Calculations on LiAsO3 in R-3c (under biaxial strain of +0.5% in the (0001) plane) with RPBE yield an electron effective mass of 0.45 m_e.
Calculations on InScO3 in R32 (+3% (0001) biaxial strain, out-of-plane dimension fixed) with GGA-PBEsol (remark: doubtful) yield a hole mass (harmonic mean over directions) of 1.531 m_e.
Calculations on SiGe in P-6m2 (+1.6% uniaxial strain along [11-20], other dimensions held) with GGA-PBE yield a mean distance to the nearest neighbour of 2.425 Å, a shortest distance from Si to its first shell of neighbours of 2.396 Å and a longest distance from Si to its first shell of neighbours of 2.443 Å.
With PET-OMat-S (machine-learned potential), we obtain for Sc3GaN4 in P-6m2 a volume of 13 Å³/atom.